Computed values

Within rev-vdW-DF2, adsorbed Al(CH3)Br2 on Al-terminated Al3Ti(110) is found to have a d(Al_ads–Ti_surf), shortest of 2.79 Å, a shortest bond between an Al atom of the adsorbate and an Al atom of the surface of 2.97 Å, a d(Br_ads–Al_surf), shortest of 2.49 Å, an internal Al-Br bond length of the adsorbate of 2.63 Å, an internal Al-C bond length of the adsorbate of 1.98 Å and an internal C-H bond length of the adsorbate of 1.10 Å.
Within rev-vdW-DF2, AlF2 adsorbed on Al-terminated γ-TiAl(110) is found to have a d(Al_ads–Ti_surf), shortest of 2.62 Å, a shortest bond between an Al atom of the adsorbate and an Al atom of the surface of 2.73 Å, a d(F_ads–Al_surf), shortest of 1.90 Å and a longest Al-F bond length in the adsorbate of 1.84 Å.